Simulation summary

r²SCAN run on heavily Be-doped Si3Ge (P-4m2) with 6.25% substitution on the Ge sublattice (7.5×10²⁰ cm⁻³), ordered alloy, neutral dopants in a periodic supercell, undoped r2SCAN lattice parameters, without SOC (remark: not checked against measurements) finished: energy of the electron valley a fraction 0.33 from Γ toward Z, referenced to the CBM, undoped host = 0.189 eV, shift on doping of the conduction valley located 0.33 of the way from Γ to Z relative to the conduction band minimum = -0.025 eV
TASK on r2SCAN geometries run on heavily O-doped Si3Ge (P-4m2) with 2.08% substitution on the Si sublattice (7.5×10²⁰ cm⁻³), ordered (non-random) alloy, ordered array of neutral dopants, site adjacent to 2 Si and 2 Ge atoms, undoped-host r2SCAN cell, site point group C2v, SOC off (remark: not checked against measurements) finished: energy of the electron valley a fraction 0.33 from Γ toward Z, referenced to the CBM, undoped host = 0.254 eV
LAK on r2SCAN geometries run on heavily Ga-doped Si3Ge (P-4m2) with 1.56% substitution on the Ge sublattice (1.9×10²⁰ cm⁻³), ordered alloy, neutral dopants in a periodic supercell, undoped r2SCAN lattice parameters, without SOC (remark: not checked against measurements) finished: energy of the electron valley a fraction 0.33 from Γ toward Z, referenced to the CBM, undoped host = 0.156 eV, shift on doping of the conduction valley located 0.33 of the way from Γ to Z relative to the conduction band minimum = -0.003 eV
HSE06 on r2SCAN geometries run on heavily Pb-doped Si3Ge (P-4m2) with 3.12% substitution on the Ge sublattice (3.8×10²⁰ cm⁻³), ordered alloy, neutral dopants in a periodic supercell, undoped r2SCAN lattice parameters, without SOC (remark: not checked against measurements) finished: energy of the electron valley a fraction 0.33 from Γ toward Z, referenced to the CBM, undoped host = 0.180 eV, shift on doping of the conduction valley located 0.33 of the way from Γ to Z relative to the conduction band minimum = 0.023 eV